r2SCAN+rVV10 gives the etch step (*Si)2(*SiH)Si(OH) + HCl(g) → (*Si)(*SiH)SiCl(OH) + *SiH (HCl breaking the Si-Si back bond) on Si(100)-(2×1):H,OH in which every dimer carries one OH and one H and every OH sits on the same side of the row (1.18 nm^2 surface supercell) (remark: this method missed its lab check on barriers; a lower path may exist) an activation barrier relative to the adsorbed state of 2.26 eV, an energy of the transition state relative to the isolated reactants of 1.73 eV and a reverse barrier of 2.22 eV.
r2SCAN+rVV10 predicts that the etch step (*O)2Si(OH)2 + H3PO4(g) → (*O)Si(OH)2(OPO(OH)2) + *OH (H3PO4 breaking the Si-O back bond) on (0001) face of alpha-quartz SiO2 bearing 9.7 geminal silanols per square nanometer (supercell cross-section 1.44 nm²) (remark: this method missed its lab check on barriers) has an activation barrier relative to the adsorbed reactants of 1.80 eV, an E(TS) − E(separated reactants) of 0.77 eV and a reverse barrier of 0.75 eV.